Calculated properties

amorphous SiO2 surface bearing 4.1 OH groups per nm², bis(ethylcyclopentadienyl)ruthenium adsorbed on a full inhibitor layer of bis(dimethylamino)dimethylsilane (bound by SiMe2(NMe2)2 + H* → SiC4H12N* + C2H7N; 2.1 per nm²), less one molecule per cell,, 1.45 nm² cell, gas at 10 Pa | transition-state theory on HSE06-D3(BJ)//r2SCAN+rVV10 (remark: not checked against measurements; one patch of a glass that a learned potential made; the reference layer relaxed to a lower form; the slab has a lower form; with estimated vibrations) | log10 of the equilibrium fractional coverage by the intact molecule, ignoring reactions (250 °C) -5.2
clean (100) surface of TiN, tetrakis(dimethylamido)zirconium adsorbed on a full inhibitor layer of butanethiol (bound by BuSH → C4H9S* + ½ H2; 5.6 per nm²), less one molecule per cell,, 1.78 nm² cell, gas at 10 Pa | transition-state theory on rev-vdW-DF2//r2SCAN+rVV10 (remark: not checked against measurements; its electronic state is in doubt; the reference layer relaxed to a lower form; with estimated vibrations) | log10 of the equilibrium fractional coverage by the intact molecule, ignoring reactions (250 °C) -10.7
amorphous Al2O3 surface bearing 7.2 OH groups per nm², bis(tert-butylimido)bis(dimethylamido)molybdenum adsorbed on a full inhibitor layer of bis(dimethylamino)dimethylsilane (bound by SiMe2(NMe2)2 + H* → SiC4H12N* + C2H7N; 1.8 per nm²), less one molecule per cell,, 1.11 nm² cell, gas at 10 Pa | transition-state theory on rev-vdW-DF2//r2SCAN+rVV10 (remark: not checked against measurements; crowded by its periodic images; it binds more strongly between the inhibitors; one patch of a glass that a learned potential made; rates may be too high at low temperature; the slab has a lower form; with estimated vibrations) | log10 of the equilibrium fractional coverage by the intact molecule, ignoring reactions (250 °C) -6.1
clean W(110) surface, H2O adsorbed on a full inhibitor layer of hexamethyldisilazane (bound by SiMe3(NHSiMe3) → Si2C6H18N* + ½ H2; 2.0 per nm²), 1.48 nm² cell, gas at 10 Pa | transition-state theory on rev-vdW-DF2//r2SCAN+rVV10 (remark: r2SCAN+rVV10 missed its lab check on layers' densities and losses; includes a rearrangement of the surface; some of the layer's molecules broke further as it was packed) | log10 of the equilibrium fractional coverage by the intact molecule, ignoring reactions (250 °C) -7.4
clean Ru(0001) surface, (cyclopentadienyl)tris(dimethylamido)hafnium adsorbed on a full inhibitor layer of (dimethylamino)trimethylsilane (bound by SiMe3(NMe2) → SiC5H14N* + ½ H2; 1.9 per nm²), less one molecule per cell,, 1.57 nm² cell, gas at 10 Pa | transition-state theory on rev-vdW-DF2//r2SCAN+rVV10 (remark: not checked against measurements; with estimated vibrations) | log10 of the equilibrium fractional coverage by the intact molecule, ignoring reactions (250 °C) -2.6
native copper oxide modeled as Cu2O(100) with 5.6 bridging OH nm⁻², dicarbonyl(cyclopentadienyl)cobalt adsorbed, 1.43 nm² cell, gas at 10 Pa | transition-state theory on optB88-vdW//r2SCAN+rVV10 (remark: not checked against measurements) | log10 of the equilibrium fractional coverage by the intact molecule, ignoring reactions (250 °C) -6.0
amorphous HfO2 surface bearing 6.7 OH groups per nm², tetrakis(dimethylamido)hafnium adsorbed on a full inhibitor layer of benzenethiol (bound by PhSH + OH* → C6H5S* + H2O; 4.2 per nm²), 1.19 nm² cell, gas at 10 Pa | transition-state theory on rev-vdW-DF2//r2SCAN+rVV10 (remark: not checked against measurements; one patch of a glass that a learned potential made; with estimated vibrations) | log10 of the equilibrium fractional coverage by the intact molecule, ignoring reactions (250 °C) -9.5
Si(100)-(2×1):H with one H per dimer atom, bis(cyclopentadienyl)dimethylhafnium adsorbed, 1.18 nm² cell, gas at 10 Pa | transition-state theory on optB88-vdW//r2SCAN+rVV10 (remark: not checked against measurements) | log10 of the equilibrium fractional coverage by the intact molecule, ignoring reactions (250 °C) -7.5
clean Mo(110) surface, TaCl5 adsorbed on a full inhibitor layer of butanethiol (bound by BuSH → C4H9S* + ½ H2; 5.9 per nm²), 1.54 nm² cell, gas at 10 Pa | transition-state theory on rev-vdW-DF2//r2SCAN+rVV10 (remark: not checked against measurements; with estimated vibrations) | log10 of the equilibrium fractional coverage by the intact molecule, ignoring reactions (400 °C) -9.0
OH- and NH-terminated β-Si3N4(0001) (6.0 OH/nm², 6.0 NH/nm²), dimethylbis(methylcyclopentadienyl)hafnium adsorbed, 1.50 nm² cell, gas at 10 Pa | transition-state theory on optB88-vdW//r2SCAN+rVV10 (remark: not checked against measurements; the slab has a lower form) | log10 of the equilibrium fractional coverage by the intact molecule, ignoring reactions (250 °C) -6.1
clean Cu(111) surface, tricarbonyl(trimethylenemethane)ruthenium adsorbed on a full inhibitor layer of methanethiol (bound by MeSH → CH3S* + ½ H2; 6.1 per nm²), less one molecule per cell,, 1.48 nm² cell, gas at 10 Pa | transition-state theory on r2SCAN+rVV10 (remark: not checked against measurements; with estimated vibrations) | log10 of the equilibrium fractional coverage by the intact molecule, ignoring reactions (250 °C) -6.6
amorphous Ta2O5 surface bearing 4.7 OH groups per nm², tetrakis(dimethylamido)hafnium adsorbed on a full inhibitor layer of aniline (bound by aniline + OH* → C6H6N* + H2O; 3.9 per nm²), 1.27 nm² cell, gas at 10 Pa | transition-state theory on ωB97M-V//r2SCAN+rVV10 (remark: not checked against measurements; one patch of a glass that a learned potential made; the slab has a lower form; with estimated vibrations) | log10 of the equilibrium fractional coverage by the intact molecule, ignoring reactions (250 °C) -7.7
model Ru native oxide: disordered RuO2 overlayer on Ru(0001), 3.8 OH per nm², H2 adsorbed, 1.57 nm² cell, gas at 10 Pa | transition-state theory on optB88-vdW//r2SCAN+rVV10 (remark: not checked against measurements; its electronic state is in doubt; one patch of a glass that a learned potential made) | log10 of the equilibrium fractional coverage by the intact molecule, ignoring reactions (250 °C) -9.3